In-Ga-Zn oxide (amorphous, 2:3:1 metal atomic ratio), Ga atom (bonded to 4 O at 1.82 to 1.86 Å), defect-free quenched configuration #4; HSE06 on r2SCAN geometries (remark: such values missed their lab check; a learned potential made the glass); quadrupole interaction constant C_Q of the ⁷¹Ga nucleus: -4.6 MHz